Computed values

r²SCAN with HSE06's shift run on amorphous Si83Mg10Al7 oxide (remark: a learned potential made the glass) finished: calculated Tauc gap = 6.95 eV, refractive index at 633 nm = 1.473